NiPdP4 (P-1, triclinic); r²SCAN+rVV10; modulus of rigidity 71 GPa; elastic modulus (E) 179 GPa
KGe2(AsO4)3 (R-3); PBEsol; modulus of rigidity 49 GPa; elastic modulus (E) 118 GPa
CoTe (P4/nmm, tetragonal); LDA; modulus of rigidity 28 GPa; elastic modulus (E) 73 GPa
CsSc19C14 (I4/m); r2SCAN; modulus of rigidity 68 GPa; elastic modulus (E) 169 GPa
Ba3SnO (P63/mmc, hexagonal); r²SCAN+rVV10; modulus of rigidity 23 GPa; elastic modulus (E) 55 GPa
Ni2ZnGe (Fm-3m); r2SCAN; modulus of rigidity 42 GPa; elastic modulus (E) 118 GPa
Cs2CuAu2 (Cmce); r²SCAN+rVV10; modulus of rigidity 13 GPa; elastic modulus (E) 34 GPa
Fe2Co3Ga (P-3m1, trigonal); r2SCAN; modulus of rigidity 112 GPa; elastic modulus (E) 284 GPa
Zr3Ir (I-42m); r2SCAN; modulus of rigidity 27 GPa; elastic modulus (E) 77 GPa
Ge (P2/m, monoclinic); r²SCAN+rVV10; modulus of rigidity 41 GPa; elastic modulus (E) 104 GPa; vs observed: Ge (Fd-3m): Young's modulus 131.1 GPa (298 K); Ge (cubic, Fd-3m): shear modulus 53.82 GPa (298 K)
LiYCuAl (F-43m, cubic); r2SCAN; modulus of rigidity 50 GPa; elastic modulus (E) 122 GPa
SrW2O7 (P-1, triclinic); r2SCAN; modulus of rigidity 39 GPa; elastic modulus (E) 98 GPa
Ca3CuGa2P3S (R3m, rhombohedral); r2SCAN; modulus of rigidity 52 GPa; elastic modulus (E) 125 GPa
AuPO4 (P4/n); r²SCAN+D4; modulus of rigidity 31 GPa; elastic modulus (E) 72 GPa
Y3ZrTiPt3 (P-31m, trigonal); r2SCAN; modulus of rigidity 23 GPa; elastic modulus (E) 65 GPa
TiO2 (C2/m); r²SCAN+U; modulus of rigidity 65 GPa; elastic modulus (E) 174 GPa; vs observed: TiO2 (tetragonal): shear modulus 113 GPa (293 K, polycrystal average from single-crystal data), Young's modulus 283 GPa